First-principles data

With RS-DDH, we obtain for CaBi2O6 (space group P-31m) a calculated lowest direct band-gap energy E$_{dir}$ of 3.168 eV.
With vdW-DF2, we obtain for PbRuTeO$_6$ (space group P312) (at a pressure of 2.5 GPa) a magnetic moment per atom of 0.22 Bohr magnetons per atom.
With PBEsol, we obtain for KBaV$_2$O$_6$ (space group Fm$\bar{3}$m) a K$_0$ of 193 GPa.
Calculations on LaAg$_4$In (space group Cmmm) with r2SCAN yield an electron-phonon coupling constant λ of 0.397 and an electron MFP at 300 K of 7.192 nm.
With PET-OMat-S (machine-learned potential), we obtain for LaPtGe$_3$ (space group I4mm) (remark: without LO-TO splitting) an ω$_{max}$(Γ) of 226 cm^-1.
Calculations on Ba2GaO3Br (space group P4/nmm) with r2SCAN yield a static dielectric constant of 16.1.
Calculations on Ti2Nb2SeS (space group Imma) with r2SCAN+D3(BJ) yield a longest Nb bond length in the first coordination shell of 3.325 Å.
With DD-RSH-CAM, we obtain for BeCd$_2$ZnS$_4$ (space group R3m) (+2.4% [11$\bar{2}$0] uniaxial strain, lateral dimensions fixed) a calculated lowest direct band-gap energy E$_{dir}$ of 3.090 eV.
Calculations on AlNb2C2 (space group Immm) with r2SCAN yield a density of states within about 0.2 eV of the Fermi energy of 0.408 states/eV per atom.
With PET-OMAD-S (machine-learned potential), we obtain for Ti5Si (space group Cmmm) a min. optical phonon freq. at Γ (imag. as negative) of 154.4 cm^-1.
With HSE06+D3(BJ), we obtain for Tl$_3$Ga$_3$SeS$_2$Te$_3$ (space group P1) (at a pressure of 1 GPa) a calculated lowest direct band-gap energy E$_{dir}$ of 0.880 eV.
Calculations on BaCoRhGe$_2$ (space group I$\bar{4}$m2) with PBEsol yield an in-plane ρ$_0$ × λ (⊥ c) of 33.60 10⁻¹⁶ Ω m², a ρλ product along [001] of 21.04 10⁻¹⁶ Ω m², a Poisson's ratio from the Hill-averaged bulk and shear moduli of 0.251, a polycrystalline P-wave velocity of 4.176 km/s, a polycrystalline transverse sound velocity of 2.406 km/s and a Debye temperature from elastic wave velocities of 294.6 K.
With r2SCAN, we obtain for InVO$_4$-III (biaxial ε$_∥$ = +1.5%, (100) plane) a longest O bond length in the first coordination shell of 1.773 Å and an ε$_{zz}$ (z normal to the (100) plane) of -1.000 %.
Calculations on PdSe$_2$F (space group C222$_1$) (+1% uniaxial deformation along [100]) with r2SCAN yield a density of states within about 0.2 eV of the Fermi energy of 0.483 states/eV per atom, a strain energy of 0.213 meV/atom and an axial stress under uniaxial loading (tensile positive) of 0.401 GPa.
With MS0, we obtain for TaTi$_3$C$_2$N$_2$ (space group P3m1) (lattice parameters set to TaMo$_3$C$_2$N$_2$ values) a density of states within about 0.2 eV of the Fermi energy of 0.473 states/eV per atom.
Calculations on ZnPI (space group Cmcm) with HSE06+D3(BJ) yield a formation energy from the elements of -0.54 eV per atom.
Calculations on ZnCd$_3$Te$_3$S (space group Cm) with PBEsol yield a min. optical phonon freq. at Γ (imag. as negative) of 40.44 cm^-1.
Calculations on WMoO$_6$ (space group R3m) (at a pressure of 2 GPa) with MACE-MPA-0 (machine-learned potential) yield a min. optical phonon freq. at Γ (imag. as negative) of -52.14 cm^-1.
Calculations on Ta$_4$AuSiC$_2$ (space group P$\bar{6}$m2) with PET-MAD-S 1.6 (machine-learned potential) yield a formation energy from the elements of -0.57 eV per atom.
Calculations on Mg$_2$Cd$_2$SeS$_3$ (space group P1) with PBEsol yield an average electron effective mass of 0.17 m_0.
With rigid-ion Morse (force field), we obtain for LN-type ZnTiO$_3$ (+1.6% uniaxial deformation along [1$\bar{1}$00]) a strain energy of 2.206 meV/atom and an axial stress under uniaxial loading (tensile positive) of 4.319 GPa.
With PBEsol, we obtain for Sr$_2$SiF$_8$ (space group C2/m) (+2% uniaxial deformation along [001]) a strain energy of 1.846 meV/atom and an axial stress under uniaxial loading (tensile positive) of 2.063 GPa.
With AM05, we obtain for CrRh$_4$ (space group I4/m) a formation energy from the elements of -0.05 eV per atom.
With r2SCAN, we obtain for CdHg2Zn3Te6 (space group Pmm2) a formation energy from the elements of -0.43 eV per atom.